Relaxed structures from a DFT study of Be on C's site next to interstitial C in C (Fd-3m)

They can include metastable forms and reference structures, such as a clean host or a free molecule. Learned potentials proposed many of the starting structures, and made any amorphous part.

A periodic cell (BeC256, charge -2, net moment 2 μB), relaxed in r2SCAN:
257
Lattice="-7.1201 7.1201 7.1201 7.1201 -7.1201 7.1201 7.1201 7.1201 -7.1201" pbc="T T T"
C 6.231 6.232 -6.232
C 7.112 5.341 -5.341
C 5.348 7.123 -5.336
C 6.235 4.45 -4.45
C 9.762 4.447 -4.447
C 4.469 6.227 -4.44
C 7.996 6.233 -4.445
C 7.115 3.563 -3.563
C 5.349 5.336 -3.551
C 8.882 5.341 -3.552
C 7.113 7.123 -3.551
C 3.582 3.548 -3.548
C 3.589 7.122 -3.542
C 2.676 2.664 -2.664
C 6.253 2.663 -2.663
C 9.798 2.675 -2.675
C 4.466 4.44 -2.655
C 8.006 4.451 -2.666
C 6.232 6.229 -2.661
C 4.462 8.012 -2.659
C 2.707 6.225 -2.642
C 3.556 1.774 -1.774
C 7.183 1.818 -1.818
C 10.697 1.788 -1.788
C 5.347 3.545 -1.766
C 1.782 3.56 -1.775
C 8.916 3.574 -1.776
C 3.578 5.339 -1.761
C 7.117 5.337 -1.772
C 1.785 7.116 -1.779
C 5.346 7.122 -1.77
C 3.558 8.899 -1.779
C 2.635 0.898 -0.898
C 9.822 0.9 -0.9
C 4.437 2.67 -0.864
C 8.03 2.676 -0.905
C 6.231 4.441 -0.884
C 2.666 4.459 -0.881
C 4.459 6.229 -0.878
C 8.003 6.23 -0.883
C 2.667 8.007 -0.889
C 4.438 9.791 -0.887
C 2.626 11.552 -0.906
Be 6.238 0.838 -0.838
C 3.49 0.017 -0.017
C 7.417 -0.02 0.02
C 10.706 0.003 -0.003
C 14.232 0.003 -0.003
C 1.756 1.792 -0.001
C 8.953 1.81 -0.003
C 7.118 3.549 -0.002
C 3.54 3.575 0.001
C 1.774 5.347 0
C 5.342 5.338 0.006
C 3.561 7.121 0.002
C 1.765 8.887 -0.001
C 3.508 10.65 -0.004
C 1.752 12.455 -0.006
C 5.26 1.824 0.077
C 5.606 -0.838 0.838
C 2.629 -0.885 0.885
C 6.897 -0.939 0.938
C 9.839 -0.896 0.896
C 0.874 0.897 0.891
C 8.129 0.919 0.895
C 11.585 0.895 0.889
C 4.326 0.972 0.913
C 2.629 2.698 0.897
C 6.207 2.668 0.897
C 9.818 2.687 0.884
C 8.006 4.443 0.885
C 0.878 4.463 0.893
C 4.445 4.452 0.894
C -0.891 6.231 0.891
C 2.668 6.233 0.892
C 6.229 6.229 0.889
C 0.883 8.003 0.89
C 4.452 8.015 0.887
C -0.889 9.781 0.891
C 2.644 9.773 0.884
C 0.876 11.565 0.887
C 3.501 -1.787 1.787
C 10.711 -1.788 1.788
C 1.752 0.006 1.785
C 8.983 0.014 1.812
C 5.119 0.066 1.806
C -0.008 1.787 1.783
C 3.48 1.819 1.797
C 7.125 1.763 1.756
C 10.702 1.788 1.783
C -1.776 3.563 1.777
C 1.758 3.578 1.783
C 5.339 3.569 1.792
C 8.901 3.556 1.773
C -0.005 5.346 1.782
C 3.558 5.344 1.781
C 7.115 5.338 1.774
C -1.778 7.114 1.782
C 1.78 7.121 1.781
C 5.342 7.122 1.775
C -0.003 8.892 1.783
C 3.561 8.902 1.771
C -1.771 10.671 1.784
C 1.761 10.672 1.779
C 7.354 -1.863 1.863
C 6.209 0.863 2.631
C 6.261 -2.651 2.651
C 9.831 -2.686 2.686
C 4.362 -0.873 2.705
C 8.12 -0.909 2.733
C -0.891 0.896 2.676
C 2.626 0.906 2.688
C 9.834 0.892 2.689
C -2.663 2.674 2.67
C 0.875 2.681 2.678
C 4.431 2.678 2.671
C 8.006 2.657 2.661
C -0.896 4.449 2.667
C 9.783 4.447 2.663
C 2.663 4.457 2.673
C 6.225 4.453 2.671
C 0.886 6.235 2.677
C 4.456 6.234 2.663
C 7.999 6.227 2.657
C -0.889 8.004 2.679
C 2.681 8.015 2.66
C -2.654 9.775 2.68
C 0.886 9.786 2.669
C 5.339 -1.759 3.54
C 7.127 -0.022 3.543
C 5.33 1.771 3.547
C 8.878 5.337 3.542
C 3.576 7.123 3.546
C 1.796 8.896 3.546
C 3.559 -3.553 3.553
C 7.13 -3.557 3.557
C 8.965 -1.785 3.606
C 3.508 0.004 3.59
C -1.777 1.787 3.568
C 1.757 1.787 3.574
C 8.906 1.774 3.557
C -0.006 3.569 3.568
C 3.555 3.565 3.564
C 7.114 3.552 3.551
C 10.675 3.556 3.555
C -1.781 5.328 3.551
C 1.781 5.347 3.564
C 5.344 5.343 3.557
C -0.002 7.122 3.571
C 7.115 7.122 3.552
C -1.773 8.886 3.575
C 6.235 -4.443 4.443
C 4.454 -2.66 4.436
C 6.232 -0.889 4.439
C 4.438 0.887 4.449
C 8.01 0.882 4.439
C 6.225 2.659 4.438
C 9.784 2.665 4.447
C -2.689 4.449 4.442
C 4.457 4.45 4.446
C 7.995 4.442 4.439
C 2.698 6.236 4.433
C 6.228 6.232 4.445
C 0.91 8.025 4.444
C 4.46 8.017 4.44
C 8.026 -2.67 4.458
C 2.644 -0.885 4.467
C 0.876 0.897 4.463
C -0.895 2.682 4.461
C 2.664 2.673 4.455
C 0.886 4.459 4.463
C -0.913 6.223 4.452
C -2.683 7.984 4.45
C 7.117 -5.334 5.334
C 5.345 -3.55 5.331
C 3.561 -1.771 5.338
C 7.123 -1.778 5.336
C 5.339 -0.001 5.334
C 3.558 1.779 5.341
C 7.115 1.769 5.331
C 8.877 3.546 5.333
C -1.79 3.573 5.349
C 1.786 3.563 5.346
C 5.343 3.552 5.333
C -3.64 5.323 5.301
C 3.582 5.337 5.332
C 7.112 5.337 5.333
C -1.86 7.043 5.296
C 1.833 7.123 5.31
C 5.347 7.124 5.334
C 1.765 0.001 5.353
C -0.005 1.789 5.351
C 0.004 5.364 5.357
C -2.794 6.207 6.148
C 6.23 -6.225 6.225
C 4.46 -4.44 6.223
C 8.001 -4.443 6.229
C 2.681 -2.66 6.225
C 6.231 -2.663 6.225
C 4.452 -0.887 6.226
C 8.009 -0.888 6.229
C -0.89 0.895 6.237
C 2.667 0.889 6.233
C 6.23 0.883 6.225
C 0.89 2.681 6.238
C 4.462 2.659 6.228
C 7.996 2.657 6.223
C 2.713 4.431 6.228
C 6.229 4.444 6.224
C 1.009 6.225 6.201
C 4.465 6.231 6.225
C 7.994 6.229 6.223
C -0.911 4.489 6.257
C 5.347 -5.334 7.116
C 7.115 -3.552 7.118
C 3.576 -3.546 7.117
C 1.78 -1.781 7.119
C 5.342 -1.775 7.118
C -0.003 0.002 7.124
C 3.561 -0.002 7.119
C 7.117 -0.004 7.118
C -1.781 1.786 7.121
C 1.785 1.779 7.124
C 5.346 1.77 7.118
C 3.589 3.542 7.118
C 0.007 3.577 7.142
C 7.113 3.551 7.117
C -2.001 5.314 7.054
C 1.863 5.308 7.106
C 5.348 5.336 7.118
C 6.228 -4.445 8.008
C 4.456 -2.663 8.006
C 2.668 -0.892 8.007
C 0.889 0.891 8.008
C 4.459 0.878 8.012
C 2.707 2.642 8.015
C -0.888 2.681 8.009
C -2.758 4.415 7.993
C 1 4.387 8.029
C 4.469 4.44 8.013
C 3.558 -1.781 8.896
C 1.774 0 8.893
C 0.003 1.784 8.898
C 3.578 1.761 8.901
C 1.845 3.514 8.905
C -1.781 3.58 8.879
C 4.445 -0.894 9.788
C -0.889 0.895 9.784
C 2.666 0.881 9.781
C -2.666 2.684 9.78
C 0.906 2.662 9.79
C 3.54 -0.001 10.665
C -1.775 1.789 10.67
C 1.782 1.775 10.68
C 2.629 -0.897 11.542
C 0.881 0.891 11.563
C 1.756 0.001 12.448

A periodic cell (BeC256, charge -2, net moment 2 μB), relaxed in HSE06:
257
Lattice="-7.0907 7.0907 7.0907 7.0907 -7.0907 7.0907 7.0907 7.0907 -7.0907" pbc="T T T"
C 6.206 6.205 -6.205
C 7.084 5.318 -5.318
C 5.326 7.092 -5.314
C 6.21 4.431 -4.431
C 9.723 4.428 -4.428
C 4.451 6.201 -4.421
C 7.963 6.206 -4.426
C 3.567 3.533 -3.532
C 7.086 3.548 -3.548
C 5.328 5.313 -3.536
C 8.846 5.318 -3.536
C 3.574 7.092 -3.526
C 7.084 7.093 -3.536
C 2.665 2.652 -2.652
C 6.227 2.652 -2.652
C 9.758 2.663 -2.663
C 7.974 4.431 -2.654
C 4.448 4.421 -2.643
C 2.697 6.2 -2.63
C 6.206 6.203 -2.649
C 4.444 7.978 -2.647
C 3.542 1.766 -1.766
C 7.155 1.811 -1.811
C 10.653 1.78 -1.78
C 1.776 3.544 -1.767
C 5.325 3.53 -1.758
C 8.88 3.558 -1.768
C 3.564 5.316 -1.753
C 7.088 5.314 -1.764
C 1.778 7.086 -1.771
C 5.324 7.092 -1.761
C 3.544 8.861 -1.771
C 2.625 0.894 -0.894
C 9.782 0.895 -0.895
C 4.418 2.659 -0.86
C 7.998 2.665 -0.899
C 2.655 4.44 -0.877
C 6.206 4.422 -0.879
C 0.886 6.206 -0.887
C 4.441 6.202 -0.874
C 7.97 6.203 -0.878
C 2.656 7.974 -0.885
C 4.421 9.75 -0.883
C 2.616 11.504 -0.9
Be 6.211 0.832 -0.832
C 3.478 0.016 -0.016
C 7.39 -0.021 0.021
C 10.662 0.002 -0.002
C 14.174 0.003 -0.002
C 1.749 1.784 0
C 8.917 1.802 -0.002
C 7.09 3.533 0
C 3.525 3.559 0.002
C 1.767 5.324 0.001
C 5.321 5.315 0.007
C 3.547 7.091 0.003
C 7.088 7.092 0.004
C 1.758 8.849 0
C 3.494 10.605 -0.003
C 1.746 12.403 -0.005
C 5.237 1.818 0.08
C 5.583 -0.83 0.83
C 2.619 -0.883 0.883
C 6.872 -0.937 0.937
C 9.797 -0.893 0.893
C 0.871 0.893 0.888
C 8.097 0.916 0.895
C 11.537 0.89 0.887
C 4.307 0.968 0.91
C 2.619 2.687 0.894
C 6.183 2.657 0.895
C 9.779 2.676 0.882
C 0.875 4.444 0.889
C 4.428 4.433 0.891
C 7.974 4.424 0.883
C -0.887 6.204 0.888
C 2.657 6.207 0.889
C 6.204 6.203 0.887
C 0.88 7.969 0.887
C 4.434 7.981 0.884
C -0.884 9.74 0.888
C 2.633 9.732 0.882
C 0.873 11.517 0.885
C 7.096 1.755 1.75
C 3.49 -1.78 1.78
C 10.667 -1.781 1.781
C 1.746 0.005 1.779
C 8.945 0.012 1.806
C 5.1 0.068 1.802
C -0.007 1.779 1.777
C 3.465 1.812 1.792
C 10.658 1.78 1.777
C -1.768 3.548 1.771
C 8.865 3.541 1.767
C 1.751 3.563 1.777
C 5.318 3.554 1.786
C -0.004 5.323 1.776
C 3.544 5.321 1.774
C 7.087 5.315 1.768
C -1.77 7.084 1.776
C 1.773 7.091 1.774
C 5.321 7.092 1.768
C -0.002 8.855 1.777
C 3.547 8.865 1.765
C -1.763 10.626 1.778
C 1.755 10.627 1.773
C 7.324 -1.861 1.861
C 6.236 -2.642 2.642
C 6.184 0.858 2.621
C 7.966 6.201 2.647
C 2.671 7.981 2.65
C 9.791 -2.675 2.675
C 4.345 -0.872 2.695
C 8.087 -0.905 2.724
C -0.887 0.891 2.666
C 2.616 0.9 2.678
C 9.794 0.888 2.679
C 7.974 2.645 2.651
C -2.652 2.663 2.661
C 0.873 2.669 2.668
C 4.413 2.665 2.661
C -0.891 4.429 2.657
C 2.652 4.438 2.663
C 6.2 4.434 2.662
C 9.743 4.428 2.653
C 0.883 6.208 2.667
C 4.439 6.207 2.653
C -0.885 7.97 2.669
C -2.643 9.734 2.67
C 0.883 9.745 2.66
C 3.545 -3.539 3.539
C 7.101 -3.544 3.544
C 5.318 -1.753 3.526
C 7.098 -0.022 3.528
C 5.309 1.763 3.533
C 8.869 1.766 3.543
C 7.085 3.536 3.537
C 10.631 3.541 3.542
C -1.773 5.305 3.537
C 5.322 5.32 3.543
C 8.841 5.314 3.528
C 3.562 7.093 3.532
C 7.086 7.092 3.538
C 1.789 8.859 3.533
C 8.929 -1.779 3.593
C 3.494 0.003 3.576
C -1.769 1.779 3.555
C 1.75 1.779 3.56
C 3.541 3.549 3.55
C -0.005 3.554 3.555
C 1.775 5.324 3.55
C -0.001 7.091 3.558
C -1.766 8.849 3.561
C 6.21 -4.426 4.426
C 4.436 -2.65 4.419
C 7.994 -2.659 4.44
C 6.207 -0.887 4.422
C 0.873 0.893 4.446
C 4.421 0.883 4.432
C 7.977 0.878 4.422
C 6.2 2.647 4.421
C -0.891 2.67 4.444
C 2.653 2.661 4.437
C 9.744 2.654 4.43
C -2.678 4.43 4.425
C 0.883 4.439 4.445
C 4.439 4.43 4.428
C 7.963 4.423 4.422
C -0.908 6.195 4.434
C 2.688 6.209 4.415
C 6.203 6.206 4.427
C -2.672 7.951 4.432
C 0.907 7.99 4.426
C 4.442 7.983 4.423
C 2.633 -0.882 4.45
C 7.088 -5.313 5.313
C 5.323 -3.537 5.31
C 3.547 -1.765 5.317
C 7.094 -1.772 5.315
C 1.758 0 5.332
C 5.317 -0.001 5.313
C -0.005 1.781 5.33
C 3.544 1.771 5.32
C 7.086 1.761 5.31
C 1.779 3.548 5.325
C 5.322 3.536 5.312
C 8.84 3.531 5.312
C -1.781 3.557 5.328
C -3.626 5.299 5.279
C 0.005 5.341 5.336
C 3.568 5.314 5.311
C 7.083 5.314 5.312
C -1.854 7.011 5.273
C 1.826 7.093 5.288
C 5.325 7.094 5.313
C -2.784 6.181 6.123
C 6.205 -6.2 6.2
C 4.442 -4.423 6.198
C 7.969 -4.426 6.204
C 6.205 -2.653 6.2
C 2.671 -2.65 6.201
C 4.434 -0.884 6.201
C -0.886 0.891 6.212
C 2.656 0.885 6.208
C 6.205 0.879 6.2
C 4.444 2.647 6.203
C 7.964 2.645 6.198
C 0.887 2.669 6.213
C 2.703 4.412 6.202
C 6.204 4.424 6.2
C -0.907 4.47 6.232
C 1.006 6.196 6.175
C 4.447 6.204 6.201
C 7.962 6.203 6.198
C -1.991 5.289 7.022
C 5.325 -5.313 7.087
C 3.562 -3.532 7.089
C 7.086 -3.538 7.089
C 1.773 -1.774 7.091
C 5.321 -1.768 7.089
C 3.547 -0.003 7.091
C 7.088 -0.004 7.09
C -1.773 1.778 7.092
C 1.778 1.771 7.095
C 5.324 1.761 7.09
C 3.574 3.526 7.09
C 7.084 3.536 7.088
C 0.008 3.562 7.113
C 1.854 5.285 7.079
C 5.326 5.314 7.089
C 6.203 -4.427 7.976
C 4.439 -2.653 7.974
C 2.657 -0.889 7.975
C 0.886 0.887 7.976
C 4.441 0.874 7.979
C 2.697 2.63 7.982
C -0.884 2.669 7.977
C -2.745 4.396 7.963
C 0.996 4.367 7.996
C 4.451 4.421 7.98
C -1.773 3.565 8.844
C 3.544 -1.774 8.861
C 1.767 -0.001 8.857
C 0.004 1.776 8.863
C 3.564 1.753 8.866
C 1.839 3.498 8.87
C 4.428 -0.891 9.749
C -0.885 0.891 9.744
C 2.655 0.877 9.742
C -2.655 2.672 9.741
C 0.903 2.651 9.75
C 3.525 -0.002 10.622
C -1.767 1.781 10.627
C 1.776 1.767 10.637
C 2.619 -0.893 11.495
C 0.878 0.886 11.516
C 1.749 0 12.398

A periodic cell (BeC256, charge -2), relaxed in HSE06:
257
Lattice="-7.0907 7.0907 7.0907 7.0907 -7.0907 7.0907 7.0907 7.0907 -7.0907" pbc="T T T"
C 7.087 5.312 -5.311
C 5.314 7.064 -5.304
C 6.204 4.428 -4.424
C 4.432 6.192 -4.42
C 7.963 6.215 -4.43
C 6.196 7.977 -4.438
C 5.316 8.864 -3.552
C 3.548 3.543 -3.538
C 7.089 3.545 -3.54
C 5.317 5.314 -3.537
C 3.551 7.092 -3.543
C 6.204 2.658 -2.655
C 4.434 4.432 -2.653
C 7.971 4.437 -2.657
C 2.67 6.217 -2.655
C 6.201 6.209 -2.656
C 4.435 7.982 -2.659
C 2.668 9.753 -2.663
C 9.744 2.646 -2.643
C 1.788 3.546 -1.767
C 5.32 3.546 -1.771
C 8.859 3.542 -1.775
C 3.551 5.325 -1.768
C 7.088 5.322 -1.772
C 1.802 7.126 -1.769
C 5.318 7.096 -1.768
C 3.557 8.874 -1.769
C 1.78 10.636 -1.775
C 11.454 2.404 -0.896
C 0.924 2.635 -0.875
C 4.435 2.661 -0.888
C 7.972 2.654 -0.885
C 2.667 4.437 -0.884
C 6.204 4.432 -0.888
C 4.435 6.211 -0.88
C 0.93 6.262 -0.89
C 2.677 7.998 -0.882
C 0.89 9.755 -0.888
C 0.901 13.271 -0.885
C 10.67 3.509 -0.064
C 3.552 0.001 -0.001
C 12.396 1.678 0.021
C 1.793 1.77 0.013
C 5.318 1.779 -0.005
C 8.841 1.751 0.006
C 3.55 3.549 0.001
C 7.091 3.545 -0.003
C 1.782 5.334 -0.005
C 5.322 5.316 -0.002
C 0.013 7.119 0.002
C 3.555 7.104 0.012
C 1.775 8.877 0
C 0.001 10.636 0.002
C 1.779 12.4 0.002
C 0.01 14.145 0.009
C 2.657 -0.882 0.885
C 6.196 -0.887 0.895
C 11.517 0.834 0.909
C 0.888 0.88 0.884
C 4.434 0.901 0.877
C 7.963 0.881 0.895
C 9.757 2.645 0.864
C 2.666 2.661 0.889
C 6.205 2.663 0.883
C 0.877 4.437 0.863
C 4.433 4.433 0.885
C 7.983 4.428 0.879
C -0.883 6.241 0.896
C 2.664 6.211 0.891
C 6.203 6.197 0.883
C 0.892 7.991 0.89
C 4.438 7.988 0.91
C -0.885 9.753 0.891
C 2.651 9.754 0.887
C 0.886 11.52 0.891
C -0.886 13.272 0.897
C 3.539 -1.753 1.772
C 7.079 -1.781 1.798
C 1.768 0.006 1.773
C 5.313 0.028 1.758
C 8.857 -0.006 1.778
C -0.008 1.774 1.753
C 3.546 1.784 1.771
C 7.088 1.778 1.772
C 10.638 1.759 1.765
C 1.765 3.549 1.76
C 5.319 3.548 1.77
C 8.875 3.538 1.757
C -0.004 5.324 1.762
C 3.547 5.318 1.773
C 7.099 5.311 1.769
C -1.768 7.107 1.778
C 1.775 7.097 1.777
C 5.337 7.086 1.784
C 0.003 8.87 1.778
C 3.539 8.891 1.788
C -1.773 10.632 1.781
C 1.768 10.645 1.78
C 4.422 -0.83 2.628
C 0.875 2.663 2.645
C 11.524 2.654 2.645
C -0.889 4.428 2.643
C 6.175 -2.663 2.698
C 9.751 -2.662 2.669
C 2.633 -2.629 2.672
C 7.975 -0.883 2.668
C 2.65 0.905 2.654
C 6.204 0.906 2.653
C 9.75 0.884 2.658
C 4.431 2.666 2.657
C 7.984 2.661 2.651
C 2.65 4.43 2.652
C 6.208 4.429 2.656
C 0.882 6.201 2.656
C 4.43 6.197 2.664
C 7.999 6.18 2.66
C -0.887 7.984 2.665
C 2.66 7.975 2.669
C -2.658 9.749 2.666
C 0.886 9.751 2.666
C 1.748 -1.745 3.547
C 5.288 -1.684 3.511
C -0.011 0.011 3.544
C 3.529 0.035 3.538
C 7.096 0.029 3.54
C 1.759 1.785 3.539
C 5.317 1.787 3.542
C 8.871 1.78 3.542
C -3.536 3.54 3.535
C -0.011 3.541 3.536
C 3.539 3.547 3.542
C 7.097 3.546 3.54
C -1.771 5.312 3.535
C 1.753 5.299 3.544
C 5.319 5.311 3.545
C -3.535 7.079 3.54
C -0.005 7.087 3.544
C 7.119 7.058 3.538
C 7.102 -3.561 3.604
C 3.526 -3.493 3.555
C 8.874 -1.764 3.554
C 3.52 7.048 3.561
C -1.771 8.864 3.55
C 1.771 8.86 3.552
Be 5.268 8.853 3.587
C 8.001 -2.635 4.444
C 4.33 -2.437 4.396
C 2.606 -0.82 4.431
C 6.216 -0.829 4.42
C 0.865 0.909 4.432
C 4.426 0.91 4.428
C 7.989 0.906 4.43
C -0.895 2.661 4.429
C 2.649 2.666 4.429
C 6.207 2.665 4.429
C -2.651 4.424 4.427
C 0.869 4.42 4.428
C 4.427 4.426 4.431
C 7.987 4.424 4.427
C -4.405 6.177 4.429
C -0.89 6.197 4.428
C 2.626 6.166 4.428
C 6.207 6.188 4.431
C -2.654 7.972 4.43
C 0.877 7.966 4.435
C -4.422 9.745 4.435
C 4.33 7.858 4.5
C 5.295 -4.266 5.186
C 5.323 -2.967 5.228
C 3.473 -1.667 5.307
C 7.159 -1.675 5.318
C 1.742 0.038 5.315
C 5.318 0.035 5.315
C -0.014 1.783 5.32
C 3.539 1.786 5.316
C 7.095 1.786 5.316
C -1.774 3.543 5.319
C 1.76 3.542 5.32
C 5.317 3.545 5.317
C -3.531 5.305 5.315
C -0.017 5.302 5.32
C 3.532 5.299 5.323
C 7.095 5.306 5.316
C -5.277 7.047 5.317
C 1.731 7.046 5.326
C 5.298 7.044 5.331
C -1.772 7.088 5.315
C 3.442 8.718 5.346
C -3.538 8.859 5.319
C -0.004 8.858 5.32
C 2.664 -2.654 6.179
C 6.26 -2.483 6.175
C 0.882 -0.879 6.203
C 4.417 -0.835 6.205
C -0.889 0.892 6.212
C 2.65 0.907 6.203
C 6.208 0.907 6.205
C -2.654 2.663 6.211
C 0.876 2.662 6.211
C 4.429 2.664 6.206
C -4.423 4.426 6.205
C -0.895 4.426 6.209
C 2.647 4.42 6.211
C 6.205 4.424 6.207
C -2.654 6.204 6.201
C 0.86 6.178 6.209
C 4.427 6.166 6.223
C 2.582 7.909 6.227
C 6.228 7.909 6.217
C -4.417 7.966 6.206
C -0.889 7.973 6.205
C 7.071 -3.535 7.039
C 1.778 -1.775 7.084
C 5.336 -1.708 7.096
C 0 0.001 7.095
C 3.541 0.025 7.092
C -1.772 1.777 7.107
C 1.772 1.778 7.091
C 5.319 1.783 7.093
C -3.543 3.549 7.096
C -0.011 3.541 7.105
C 3.54 3.541 7.097
C -1.778 5.324 7.09
C 1.757 5.302 7.102
C 5.313 5.295 7.104
C -0.01 7.081 7.097
C 3.524 7.05 7.105
C 6.184 -4.439 7.939
C 4.455 -2.67 7.931
C 2.665 -0.886 7.968
C 0.897 0.89 7.973
C 4.431 0.9 7.981
C -0.892 2.659 8
C 2.656 2.659 7.984
C 0.874 4.422 7.995
C 4.43 4.419 7.988
C -2.658 4.451 7.974
C 2.647 6.183 7.99
C 5.319 -3.551 8.837
C 3.557 -1.784 8.837
C 1.781 -0.007 8.861
C 0.01 1.756 8.874
C 3.548 1.775 8.868
C 1.771 3.538 8.878
C -1.796 3.564 8.875
C 3.542 5.305 8.875
C 2.675 -2.671 9.734
C 4.44 -0.892 9.738
C -0.818 0.831 9.728
C 2.67 0.878 9.749
C -2.719 2.746 9.725
C 0.894 2.65 9.766
C 1.794 -1.792 10.626
C 1.79 1.754 10.643
C 0.953 0.814 11.531
C -0.639 2.536 11.641
C 0.131 1.652 12.448
